Cr at the Σ13 (31-40)[0001] symmetric tilt grain boundary in hcp Ru, one solute atom per 0.83 nm² by r²SCAN (remark: not checked against measurements; the host has moments that may be an artifact) → segregation energy to the free surface, referenced to a substitutional solute in bulk Ru, most favourable site on either fracture surface (negative favours segregation) -0.65 eV